DFT results

Formula  System  Method  Remark  Result
amorphous InGaZnO4 generated with a cooling rate of 270 K/ps  O atom (bonded to 1 In and 3 Zn; 3.89 Å from the defect) at an O vacancy holding one H (charge +1; as H on metal; the missing O was bonded to 1 In, 1 Ga and 1 Zn; nearest metals Ga at 2.0 Å, In at 2.1 Å, Zn at 2.7 Å, In at 3.1 Å and Ga at 3.4 Å)  HSE06 on r2SCAN geometries  such values missed their lab check; a learned potential made the glass  nuclear quadrupole coupling constant C_Q of ¹⁷O -2.10 MHz
amorphous 3:1:2 indium-gallium-zinc oxide  O atom (bonded to 3 In; to 3 In and 1 Zn without the defect; 3.56 Å from the defect) at interstitial H (charge +1; as a hydroxyl; nearest metals Zn at 2.2 Å, Ga at 2.5 Å, In at 2.6 Å, In at 2.9 Å and In at 2.9 Å)  r2SCAN  such values missed their lab check; a learned potential made the glass  nuclear quadrupole coupling constant C_Q of ¹⁷O 3.92 MHz; electric-field-gradient (EFG) asymmetry η 0.58
non-crystalline In-Zn oxide of metal composition In:Zn = 1:1  O atom (bonded to 2 In and 2 Zn; 2.74 Å from the defect) at interstitial H (charge +1; as a hydroxyl; nearest metals In at 2.3 Å, Zn at 2.5 Å, In at 2.6 Å, In at 2.6 Å and In at 2.9 Å)  r2SCAN  such values missed their lab check; a learned potential made the glass  nuclear quadrupole coupling constant C_Q of ¹⁷O -1.00 MHz; electric-field-gradient (EFG) asymmetry η 0.67
non-crystalline In-Zn oxide of metal composition In:Zn = 2:1  O atom (bonded to 2 In and 1 Zn at 1.91 to 2.15 Å), defect-free, quenched sample 2  r2SCAN  such values missed their lab check; a learned potential made the glass  nuclear quadrupole coupling constant C_Q of ¹⁷O 4.63 MHz; electric-field-gradient (EFG) asymmetry η 0.38
amorphous 3:1:1 indium-gallium-zinc oxide  O atom (bonded to 3 In and 1 Ga; 3.32 Å from the defect) at an O vacancy (charge +2; the missing O was bonded to 1 In and 2 Ga; nearest metals Ga at 2.0 Å, In at 2.1 Å, Ga at 2.3 Å, Zn at 2.7 Å and In at 3.4 Å)  LAK on r2SCAN geometries  such values missed their lab check; a learned potential made the glass  nuclear quadrupole coupling constant C_Q of ¹⁷O 3.83 MHz
non-crystalline In-Ga oxide of metal composition In:Ga = 1:2  O atom (bonded to 1 In and 2 Ga at 1.83 to 2.13 Å), defect-free, quenched sample 2  LAK on r2SCAN geometries  such values missed their lab check; a learned potential made the glass  nuclear quadrupole coupling constant C_Q of ¹⁷O 4.33 MHz
a-In2O3  O atom (bonded to 4 In; 3.68 Å from the defect) at an O vacancy holding one H (charge +1; as H on metal; the missing O was bonded to 3 In; nearest metals In at 2.2 Å, In at 2.2 Å, In at 2.3 Å, In at 3.8 Å and In at 3.8 Å)  HSE06 on r2SCAN geometries  such values missed their lab check; a learned potential made the glass  nuclear quadrupole coupling constant C_Q of ¹⁷O -3.41 MHz
amorphous 1:4:1 indium-gallium-zinc oxide  O atom (bonded to 1 In and 3 Ga; to 1 In and 2 Ga without the defect; 2.70 Å from the defect) at an O vacancy (charge +2; the missing O was bonded to 1 In and 2 Ga; nearest metals Ga at 2.1 Å, Ga at 2.3 Å, Ga at 2.5 Å, In at 2.9 Å and Ga at 2.9 Å)  r2SCAN  such values missed their lab check; a learned potential made the glass  nuclear quadrupole coupling constant C_Q of ¹⁷O 4.52 MHz; electric-field-gradient (EFG) asymmetry η 0.63